crystal & symmetry & case & method & remark & result & measured \\
\hline
NbMoAl$_6$(0 1 0) surface & C2/m & 5.8-Å-thick slab & HSE06 & - & density of electronic states g(E) within roughly 0.2 eV on either side of the Fermi level 0.232 states/eV per atom; electron spin polarization in an energy window around E$_F$ -1.99 %; highest spin moment of any atom 0.124 μB & - \\
FePt$_2$(0 0 1) surface & I4$_1$/amd & 17.2-Å-thick slab & r2SCAN & - & density of electronic states g(E) within roughly 0.2 eV on either side of the Fermi level 0.704 states/eV per atom; electron spin polarization in an energy window around E$_F$ -38.49 %; highest spin moment of any atom 3.603 μB & - \\
Nb$_3$Mo$_9$S$_6$As$_2$Se$_{16}$ & P321 & middle impurity pair & r²SCAN+D3(BJ) & - & d$_{min}$(As–As) 4.721 Å & - \\
La$_2$Au$_4$ZnGa$_3$ & P$\bar{4}$m2 & In substitutional on Ga (InGa) (5-fold site), on 1 of 12 sublattice sites & r²SCAN+SOC & doubtful: it includes the strain energy of another functional's geometry & substitution energy E$_{sub}$ 0.27 eV & - \\
CsRbIn2O2 & Cm & (010) surface, 5.3 Å film & TASK & doubtful: the cells may differ in a second way, such as a distortion that only some of them made, so their differences needn't come from the stated change & CBM depth below vacuum 0.97 eV & - \\
BaIrRhCu(11$\bar{2}$0) surface & R3m & 8.7-Å-thick slab & LDA & - & computed band gap E$_g$ 0.00 eV & - \\
HfNAt & Pmmn & isolated sheet, 1 ML & SCAN+rVV10 & - & ionisation energy 5.27 eV & - \\
TaTi7Si7Ge & Pm & neutral Si vacancy (site 1 of 7), 32-atom cell, from the pure elements & PBEsol & - & formation energy E$_f$ 2.19 eV & - \\
Zr$_3$AlC$_2$ MAX phase & - & Y substitutional on Zr (YZr) (6-fold site), on 1 of 18 sublattice sites & r²SCAN+SOC & - & substitution energy E$_{sub}$ 1.46 eV & - \\
La$_7$Bi$_2$SbN$_2$ & I4/mmm & neutral La-site vacancy (VLa) (site 1 of 3), 24-atom simulation cell & HSE06 & - & density of electronic states g(E) within roughly 0.4 eV on either side of the Fermi level 0.614 states/eV per atom & - \\
Ta$_2$NbW$_3$Mo$_6$(0 0 1) surface & Immm & 20.1-Å-thick slab & r2SCAN & - & density of electronic states g(E) within roughly 0.2 eV on either side of the Fermi level 0.555 states/eV per atom & - \\
CsHSe & R3m & (11-20) surface, 16.8 Å film & HSE06 & - & ionisation energy 4.98 eV & - \\
TiRuRhZn & F-43m & (110) surface, 4.3 Å film & HSE06 & - & computed band gap E$_g$ 0.00 eV & - \\
RbLaMo2O8 & P4/nnc & Ba substituting for Rb, 1 in 4 & r²SCAN+D3(BJ)-ATM & - & substitution energy E$_{sub}$ -1.07 eV & - \\
CoPt$_2$(1 1 0) surface & I4/mmm & 5.7-Å-thick slab & PBEsol & - & density of electronic states g(E) within roughly 0.2 eV on either side of the Fermi level 1.449 states/eV per atom; electron spin polarization in an energy window around E$_F$ -34.91 %; highest spin moment of any atom 2.081 μB & - \\
LaCoZn(10$\bar{1}$0) surface & P$\bar{6}$2m & 18.2-Å-thick slab & PBEsol & - & work function Φ 2.76 eV & - \\
Fe$_2$Ir$_2$Mn$_2$AlGa & P$\bar{4}$m2 & - & LDA & - & total magnetic moment per atom 0.69 μB/atom & - \\
AgCl & R3m & - & GFN1-xTB (tight binding) & - & computed largest spacing between adjacent energy levels near the Fermi level 2.653 eV; computed E$_{LUMO}$ − E$_{HOMO}$ 2.653 eV & AgCl (Fm-3m): band gap 3.2 eV (298 K) \\
Sc$_3$Cu$_4$Sn$_2$ & P31m & neutral Sn antisite on the Sc site (SnSc), 27-atom supercell, referenced to the pure elements & PBEsol & - & formation energy E$_f$ 1.91 eV & - \\
Ta$_2$Si(1 0 0) surface & Pnma & 10.1-Å-thick slab & HSE12s & - & computed band gap E$_g$ 0.00 eV & bulk Ta2Si (I4/mcm): band gap 0 eV (metallic, no gap) \\
Nb$_3$Ru$_4$In & R$\bar{3}$m & Sc substitutional on Nb (ScNb) (8-fold site), on 1 of 12 sublattice sites & PBEsol & - & substitution energy E$_{sub}$ -1.44 eV & - \\
Co$_5$Pt$_3$Ni$_6$ & P3m1 & - & r2SCAN & - & density of electronic states g(E) within roughly 0.4 eV on either side of the Fermi level 1.017 states/eV per atom; electron spin polarization in an energy window around E$_F$ -70.65 %; highest spin moment of any atom 2.014 μB & - \\
BiSbSe$_4$ & P$\bar{1}$ & - & r²SCANh & - & computed band gap E$_g$ 1.27 eV & - \\
RuIr2Cu2Al4 & I-4m2 & - & r2SCAN & - & density of electronic states g(E) within roughly 0.2 eV on either side of the Fermi level 0.693 states/eV per atom & - \\